- reaction Ta(N(CH3)2)* → Ta(CH3NCH2)* + H* on N-terminated ε-TaN(10-11): rev-vdW-DF2 (remark: the barrier may be too low, as DFT didn't follow the whole path) d$_{TS}$(C-H), breaking bond 1.54 Å, abs(ν$_{imag}$) at the TS, rigid slab 814 1/cm, Bader charge on the adsorbate in the transition state (net) 0.78 e, ZPE correction to the forward barrier -0.15 eV
- F-43m phase of InP with Bi-for-P substitution at 6.25% of the P positions (doping level 1.2×10²¹ cm⁻³), non-SOC calculation, ordered array of charge-neutral dopants, undoped r2SCAN+rVV10 cell parameters: HSE06 on r2SCAN geometries (remark: not checked against measurements) electron–dopant scattering potential (rms matrix element × cell volume) for states 1.07 Å⁻¹ apart and 0.81 eV from the band edge 28 eV Å³
- reaction MoCp(CO)2(NO)* + O* → Mo(CO)2(NO)* + cyclo[CH(O)CHCHCHCH]* on Mo(111): optB88-vdW//rev-vdW-DF2 (remark: this method puts whole depositions too far uphill) reaction energy at infinite separation of the adsorbed species 1.26 eV
- amorphous Al$_2$O$_3$ surface at a coverage of 7.2 OH per nm², C atom (in C12H31N4W; bonded to N and 3 C; one of 2 alike) of reacted W(NtBu)2(NMe2)2 (turned into C12H31N4W (with H from the slab, on O)), coverage 0.45 × 10¹⁴ cm⁻²: HSE06 ΔSCF on r2SCAN+rVV10 geometries (remark: its lab check passed, but had no case like this; one small patch, and a learned potential made the glass; the surface is metastable, as it has a lower form; other products may be lower) C 1s binding energy (referenced to the vacuum level of the adsorbate-free surface, calibrated to one measured line) 291.48 eV
- bare NiAl(110) following bromine adsorption, 13.0 × 10¹⁴ cm⁻² Br added, 0.92 nm² slab cell: r2SCAN+rVV10 (remark: a rebuilt layer, which a real surface needn't reach) broken backbonds per supercell 12
- 3-layer stack of H-MoTe2 in AbA BcB CbC stacking, stacking listed bottom to top, anions in uppercase: rev-vdW-DF2 with spin-orbit coupling (remark: not checked against measurements) contribution of layer 2 from the bottom to the conduction band minimum 44 %, contribution of layer 3 from the bottom to the conduction band minimum 25 %
- SF$_5$Cl → SF$_4$Cl + F (gas phase): B2GP-PLYP-D3(BJ)//ωB97X-D3(BJ) (remark: not checked against measurements) bond dissociation energy (BDE) at 0 K 3.81 eV
- near-interface dangling-bond defect on a Si atom bonded to three other Si atoms, in HfO$_2$/SiO$_2$ on (001) silicon, 0.6 Å into the Si from interface 4, the lower (001) face of Si against SiO2, total charge 0, reaction: Si• + H2 → Si-H + H: HISS (remark: one path at one site in one model; the released atom ends up bonded, not free; an end point may not be fully relaxed; more than one step, with one saddle converged; the same calculation in HSE06 missed its lab check) E$_{TS}$ − E$_{IS}$ 1.08 eV
- TaN(001)/amorphous HfO$_2$/TaN(001) with an excess of 4.8 O atoms nm⁻², Hf atom (bonded to 7 O at 2.00 to 2.44 Å; 4.9 Å into the amorphous HfO2 from the electrode's outer plane) in a stack: r2SCAN (remark: one small model of the interface; the stack has a lower, rebuilt form) ground-state QTAIM charge of Hf 2.69 e
- hexagonal TaSi$_2$ (tantalum silicide) (space group P6$_2$22, #180), vacancy-mediated migration of Ge, at a Si lattice site with a paired Si vacancy, rich limits bounded by the pure elements or by spontaneously forming vacancies, no competing compounds included: RPBE on r2SCAN geometries (remark: the same calculation in r2SCAN missed its lab check; diffusion in real samples may be far faster) E$_a$ for diffusion, equilibrium c$_v$, Ta-rich 1.81 eV, E$_a$ for diffusion, equilibrium c$_v$, Si-rich 2.48 eV
- [In(H$_2$O)$_6$]³⁺(aq) + C$_2$H$_3$O$_2$⁻(aq) ⇌ [In(C$_2$H$_3$O$_2$)(H$_2$O)$_5$]²⁺(aq) + H$_2$O, ligand, in any protonation state: acetate: PBE0-D3(BJ)/SMD//B3LYP-D4 with 12 explicit outer waters (remark: the same calculation in ωB97M-V/SMD missed its lab check; the method's mean absolute error on like measurements is 2.2 log units) log stability constant (log₁₀ K) at 25 °C 3.7
- Cu (space group Fm-3m), Sb on Cu's site at the extrinsic stacking fault on (111): r2SCAN Q$_{Bader}$(Sb), site nearest the fault plane 0.08 e, d$_{NN}$(Sb), site closest to fault plane 2.606 Å, Bader charge of Sb far from the fault 0.08 e, distance between Sb and its closest neighboring atom, far from the fault 2.607 Å, V$_{rel}$ (far from the fault) 11.6 Å3